Calculated properties

Q: What does r2SCAN meta-GGA give for Mg2AlO2(BO3) in Pbam (at T = 300 K)?
A: The median group speed of heat-carrying modes in the direction of poorest heat conduction is 4.1 km s⁻¹ and the median phonon lifetime (heat-carrying modes, minimum-κ direction) is 6.9 ps.

Task: estimate the r2SCAN meta-GGA result for K2Zn2Be2Si3O11 in Imma.
Answer: highest LO frequency of the IR-active modes 1145 cm^-1

Q: What does r2SCAN meta-GGA give for Nb5Si3 in I4/mcm?
A: The sum of the elastic compliance constants s11 and s12 at 0 K is 2.44 1/TPa, the compliance coefficient S13 (0 K) is -0.85 1/TPa and the compliance coefficient S33 (0 K) is 3.50 1/TPa.

Q: What does r2SCAN+rVV10 give for KPrGeSe4 in P21 (remark: 4f levels left out)?
A: The spontaneous polarization P_s is 9.3 μC/cm2, the ferroelectric switching barrier (upper bound) is 7.2 meV atom⁻¹, the polar double-well depth (upper bound) is 7.2 meV atom⁻¹, the upper bound on the ideal switching field is 6.6 MV/cm and the energy difference ΔE (non-polar reference minus polar structure) is 7.2 meV atom⁻¹.